First-principles data

orthorhombic intermetallic MnFePtPd in Cmmm; AM05; net spin moment 1.80 μ_B/atom
hexagonal lanthanum iron silicide LaFe3Si2 in P6/mmm; WC (remark: not the ground state); net spin moment 0.56 μ_B/atom
orthorhombic vanadium tin sulfide VSnS4 in Cmmm; r2SCAN; net spin moment 0.18 μ_B/atom
tetragonal thallium lead chromium oxide Tl2Pb2CrO6 in I4/mmm; r2SCAN; net spin moment 0.15 μ_B/atom